monoclinic Ti2NbC (#12) by DFT (r2SCAN) -> calculated band gap E_g 0.00 eV
MgGa2SiAs4 (I-42m) by DFT (r2SCAN) -> heat of formation -0.42 eV atom⁻¹
orthorhombic Zr23IrN12 (#25) by DFT (r2SCAN) -> calculated band gap E_g 0.00 eV
tetragonal Hf4TaOs5 (#123) by RPBE -> H adsorption energy (RPBE) -1.00 eV, OH adsorption energy (RPBE) -1.461 eV, RPBE adsorption energy of H relative to that of OH 0.46 eV
trigonal TlNb6Se8 (#147) by r2SCAN+rVV10 -> compression modulus 91 GPa
monoclinic Zr4N5 (#12), Mg_i center by DFT (r2SCAN) -> net spin moment change of the simulation cell after inserting one magnesium atom 0.00 Bohr magnetons
monoclinic BaBiO3 (#12) by a learned potential, on slabs that it relaxed and DFT didn't -> weighted surface energy ⟨γ⟩ from the Wulff construction (slabs optimised with an ML potential, not with DFT) 0.77 J/m^2, surface area share of the dominant form in the equilibrium morphology (slabs relaxed by ML potential, not DFT) 25 %, flatness of the Wulff polyhedron based on surface slabs relaxed only with a machine-learned force field 1.06, Wulff shape elongation (MLIP-relaxed slabs, no DFT relaxation) 1.048, ECS sphericity from MLFF-relaxed slabs without DFT relaxation 0.95
orthorhombic Y3GaO6 (#36), (221) surface by DFT (r2SCAN) (remark: may be polar) -> surface energy 1.26 J/m^2